* monoclinic HfO2 (P21/c), Ti on Hf's site next to interstitial N, net spin 0 μB at charge +3 and 1 μB at charge +2, in a metastable form at charge +2: HISS (remark: it has rearranged away from the named sites; such values missed their lab check) E_em^vert (e⁻ capture, initial q = +3) 2.00 eV, vertical optical transition energy for electron ionization at q = +2 4.34 eV
* anatase TiO2 (I41/amd), Ni on Ti's site, charge +1, spin 1/2, about Cs symmetry, nucleus: Ni with 6 O at 1.84 to 1.88 Å, part of the defect, 1.84 Å from the atom with the most spin: DD-PBE0 on HSE06 geometries (remark: transition-metal guests' couplings missed their lab check; a lower, rearranged state exists) isotropic component of the nickel-61 hyperfine tensor 17.0 MHz, b(⁶¹Ni) (A∥ = a_iso + 2b) 3.88 MHz
* TiSi2 (No. 63), V_Si–B complex, lowest-energy Si site, B coordinated by 2 Si and 6 Ti: r²SCAN+rVV10 on rescaled r²SCAN geometries (remark: not checked against measurements) vacancy trapping energy of interstitial boron neglecting zero-point energy (positive when trapping is favorable) 2.79 eV, B–vacancy binding energy (relative to interstitial B, positive for attraction, with r2SCAN ZPE correction) 2.84 eV
* c-BN, vanadium on the boron site, charge +1, spin 1/2, about D2d symmetry, nucleus: B with 4 N at 1.54 to 1.57 Å, 2.62 Å from the atom with the most spin, mean of 4 alike: DFT-HSE06 ¹¹B quadrupolar coupling constant C_Q 0.58 MHz, quadrupolar asymmetry parameter η_Q 0.83, ∫(ρ↑ − ρ↓) dV over the atom's Voronoi cell 0.000 electrons
* the reaction H2* → 2 H* on Al-terminated Al3Ta(110) precovered with 2.9 I per nm², 1.4 nm² cell: RPBE//rev-vdW-DF2 (remark: not checked against measurements) reaction energy at infinite separation of the adsorbed species -0.45 eV
* the reactant complex of the gas-phase ligand exchange MoH2Cl2 + BH3 → MoH3Cl + BH2Cl, triplet: ωB97M-V//ωB97X-D3(BJ) (remark: not checked against measurements) enthalpy at 298 K with respect to the infinitely separated reactants -151.2 kJ/mol
* (111) face of bare gold, ordered monolayer of the phosphonic acid C2H7O3P (R-PO(OH)2 → RPO3H* + ½ H2, R = ethyl): rev-vdW-DF2 (remark: not checked against measurements; without the herringbone reconstruction; a small difference, which magnifies errors) differential reaction energy per molecule from 3.43 to 3.92 molecules/nm² (negative = favorable) -0.6 eV, differential reaction energy per molecule from 3.92 to 4.58 molecules/nm² (negative = favorable) -0.6 eV
* amorphous In-Ga oxide (In:Ga = 1:1), O atom (bonded to 2 In and 1 Ga; 2.68 Å from the defect) at interstitial H (charge -1; as H on metal; nearest metals Ga at 1.5 Å, Ga at 1.7 Å, Ga at 2.9 Å, In at 3.0 Å and In at 3.3 Å): DFT-r2SCAN (remark: such values missed their lab check; a learned potential made the glass; usually not the lowest form at this charge) C_Q (e²qQ/h) of ¹⁷O 4.18 MHz, η_Q 0.60